We ran HSE06 on Al2SiO5 (C2/c) and found that its HSE06 differential Raman cross section per unit volume of the most intense peak above 50 cm⁻¹ is 3.3 10⁻⁹ per cm and steradian, its sum of HSE06 scattering efficiencies of all Raman peaks above 50 cm⁻¹ excluding longitudinal optical phonons is 16.1 10⁻⁹ per cm and steradian, its strongest-peak-to-total Raman area ratio A_peak/A_total (HSE06) is 21 % and its maximum phonon frequency ω_max at Γ (HSE06, no NAC) is 883 cm-1.
When Cu2SiO4 (I-42m) is calculated with a test of r²SCAN's magnetic order (no splitting calculated), the average altermagnetic spin splitting (HSE06) is 0.000 eV.
We ran r²SCANh on Ti2ON2 (P1) and found that its volume per atom is 10.4 Å³/atom.
We ran r2SCAN on Hf3IrC2 (Cmcm) and found that its E_form is -0.92 eV/atom.